Computed values

| Crystal | Case | Method | Remark | ¹⁷O quadrupole coupling constant [MHz] |
|---|---|---|---|---|
| baddeleyite (zirconium oxide) | Zr-site Au, charge +2, spin 1/2, about C1 symmetry, nucleus: O with 3 Zr at 2.07 to 2.13 Å, 2.66 Å from the atom with the most spin | DD-PBE0 on HSE06 geometries | the sign means little, as η is near 1 | -0.68 |